Simulation summary

| Crystal | Symmetry | Case | measured | Theory | Remark | Result |
|---|---|---|---|---|---|---|
| high-pressure δ-V₂O₅ | - | Si substitutional on vanadium, 1 out of 8 | undoped V2O5 (Pmmn): band gap 2.2 eV (indirect) | GW (G0W0@r2SCAN) | - | calculated maximum gap around the Fermi energy 1.863 eV; calculated occupied-unoccupied gap 1.863 eV |
| Nb₃Mo₅ | Im3̄m | - | - | HSEsol | - | density of states within about 0.4 eV of the Fermi energy 0.459 states/eV per atom |
| KTlCl2 | P4/mmm | neutral Cl vacancy, 32-atom cell | - | r2SCAN meta-GGA | - | mean radial displacement of the defect's first coordination shell (positive outward) 0.053 Å; displacement d_max of the most displaced host atom 0.147 Å |
| MnFe₂Ni₂ | P4/mmm | - | - | HSE06 hybrid DFT | doubtful: it includes the strain energy of another functional's geometry | formation energy per atom -0.11 eV per atom |
| Rh₂CuGe | Fm3̄m | Fe substitutional on Rh, 1 out of 16 | - | HISS | - | spin polarisation near the Fermi level -9.23 %; total magnetic moment per cell 2.555 Bohr magnetons; largest local spin magnetic moment μ_spin 3.228 Bohr magnetons |
| ScGaSi₂O₇ | C2 | - | - | AM05 | - | calculated VBM–CBM gap 4.20 eV |
| Hf₅Mo₅Ge₆ | P321 | neutral vacant Hf site (15-fold site), 32-atom supercell, elemental reference states | - | DFT-LDA | doubtful: it includes the strain energy of another functional's geometry | formation enthalpy 2.89 eV |
| Pd₆CuAs(100) surface | I4/mmm | t_film = 8.1 Å | - | r2SCAN meta-GGA | - | surface energy 1.39 J m⁻² |
| CaPdBi | Pnma | (100) surface, 11.1 Å film | - | DFT (PBEsol) | doubtful: the cells may differ in a second way, such as a distortion that only some of them made, so their differences needn't come from the stated change | density of states within about 0.2 eV of the Fermi energy 0.489 states/eV per atom |
| Si | P21/m | neutral Si vacancy (site 3 of 9), 36-atom cell, from the pure elements | - | GFN1-xTB (tight binding) | doubtful: the cell, or its vacuum, may be too small for this result | formation enthalpy 2.68 eV |
| Ti₂PtNiAl₂ | P6̄m2 | neutral Ti on the Pt site, 36-atom supercell | - | DFT (PBEsol) | - | density of states within about 0.4 eV of the Fermi energy 0.766 states/eV per atom |
| In₂Ga₃As₃Sb₂(010) surface | Cm | t_film = 4.2 Å | - | DFT (PBEsol) | - | electron affinity χ 3.78 eV |
| Zr₈Bi(001) surface | I4/mmm | t_film = 4.2 Å | - | DFT (PBEsol) | - | E_vac − EF 3.66 eV |
| ZnSnO₃ | R32 | Ge substitutional on Sn, 12.5% Ge-doped | ZnSnO3 (phase not stated): band gap 3.5 eV (1e+20 carriers per cm³) | HSE06 hybrid DFT | - | calculated maximum gap around the Fermi energy 3.138 eV; calculated occupied-unoccupied gap 3.138 eV |
| ZnB₂C₈N₈ | P3̄m1 | two-dimensional structure, 2 ML | - | r2SCAN+D3(BJ) | - | cleavage energy Ecl 0.42 J m⁻² |
| CrMoC | Ima2 | - | - | PBEsol+DMFT | - | max. long-lived d moment (PM state) 0.325 Bohr magnetons; largest instantaneous d-shell magnetic moment 1.942 Bohr magnetons; quasiparticle mass renormalization 1.255 |
| CrRh2 | Cmcm | - | - | HSE06 hybrid DFT | - | calculated VBM–CBM gap 0.00 eV |
| RaAg₂SiSe₄(001) surface | I222 | t_film = 12.5 Å | - | HLE16 | - | electron affinity χ 4.07 eV |
| MnGaGe | P4/nmm | Zr substitutional on Mn, 25% Zr-doped | - | optB86b-vdW | - | density of states within about 0.4 eV of the Fermi energy 0.568 states/eV per atom; spin polarisation near the Fermi level 5.79 %; total magnetic moment per cell 7.591 Bohr magnetons; largest local spin magnetic moment μ_spin 2.689 Bohr magnetons |
| Y₆C₂NTe₃ | C2/m | - | - | PET-OMAD-S (machine-learned potential) | - | K0 96 GPa |
| Y₂PdAg | Fm3̄m | Pb substitutional on Ag, 12.5% Pb-doped | - | r2SCAN meta-GGA | - | density of states within about 0.4 eV of the Fermi energy 0.617 states/eV per atom |
| Au₂Al(001) surface | Pnma | t_film = 8.9 Å | - | r2SCAN meta-GGA | doubtful | density of states within about 0.2 eV of the Fermi energy 0.379 states/eV per atom |
| Mg₂Pd₃Zn₄(100) surface | C2/m | t_film = 8.3 Å | - | vdW-DF-cx | - | E_vac − EF 3.39 eV |
| Ta₂NiGe(100) surface | P2₁/m | t_film = 9.6 Å | - | r2SCAN+rVV10 | - | E_vac − EF 3.75 eV |
| SrAg6Sn2 | P4/mmm | Cu substituting for Ag (14-fold site), 1 in 24 | - | DFT (PBEsol) | - | density of states within about 0.4 eV of the Fermi energy 0.300 states/eV per atom |
| CsTaCl₆ | C2/m | - | - | vdW-DF-C09 | doubtful: it relaxed to a cell whose proportions differ from the given one's by over 8% | average volume per atom 28.4 Å^3/atom |
| Al₂InGaP₃Sb | Amm2 | - | - | DFT (PBEsol) | - | electron effective mass m* 0.17 m_e |
| Fe₆AlGe | P4/mmm | As substitutional on Ge, 1 out of 4 | - | r2SCAN meta-GGA | - | length of lattice vector a 3.650 Å; lattice parameter c 7.338 Å; ⟨dNN⟩ (dopant site, 12-fold coordination) 2.593 Å; ΔV/V (per-atom volumes) 0.572 % |
| ThTa₂O₇ | P1̄ | neutral vacant O site (site 7 of 7), 40-atom supercell | - | r2SCAN meta-GGA | - | mean radial displacement of the defect's first coordination shell (positive outward) -0.217 Å; displacement d_max of the most displaced host atom 0.684 Å |
| Ti₅Sb₃ | I4/mcm | - | - | r2SCAN meta-GGA | - | density of states within about 0.4 eV of the Fermi energy 0.915 states/eV per atom |
| PH4I | P4/nmm | Sn substituting for P, 1 in 8 | - | SCAN+rVV10 | - | total magnetic moment per cell 0.999 Bohr magnetons; largest local spin magnetic moment μ_spin 0.080 Bohr magnetons |
| CuGaGe₃ | P3₁21 | - | - | r2SCAN meta-GGA | - | average volume per atom 17.6 Å^3/atom |